MnCO₃ (space group P2/c, monoclinic)
functional: r²SCAN+U
single-crystal elastic constant C11: 129 GPa
single-crystal elastic constant C12: 95.2 GPa
single-crystal elastic constant C13: 102 GPa
single-crystal elastic constant C22: 181 GPa
single-crystal elastic constant C23: 61.3 GPa
single-crystal elastic constant C33: 177 GPa

AuMnZr₆ (space group I4/mmm, tetragonal)
functional: r2SCAN
mean atomic volume: 21 Å³/atom

VScCsI₆ (space group P312, trigonal)
functional: r²SCAN+U+rVV10
CBM effective mass: 10.00 m0

ZnAu₆Ca (space group P4/mmm, tetragonal)
functional: r2SCAN
⟨q_Bader⟩(Ca): 1.49 e
⟨q_Bader⟩(Au): -0.36 e
⟨q_Bader⟩(Zn): 0.66 e

ScPt2Zn4 (space group P42/mnm)
functional: r2SCAN
lightness (L*): 79
CIELAB a*: 4
color parameter b*: 2
CIELAB chroma C*: 4

IrBaNaH₆ (space group F4̄3m, cubic)
functional: r2SCAN
5p-projected electron count per Ba site in the occupied bands: 6.0
band center ε_5p − E_VBM of occupied Ba states: -10.93 eV
5d-projected electron count per Ir site in the occupied bands: 8.2
band center ε_5d − E_VBM of occupied Ir states: -1.02 eV
1s-projected electron count per H site in the occupied bands: 1.3
band center ε_1s − E_VBM of occupied H states: -2.11 eV

MgRh2B2 (space group Fddd)
functional: r2SCAN
small-sphere absorption in water over the 400–700 nm range: 14 μm²/μm³
small-sphere absorption in water over the 700–1350 nm range: 5.6 μm²/μm³

PtIrNi₁₄ (space group Amm2, orthorhombic)
functional: r2SCAN
heat of formation: 0.0 eV/atom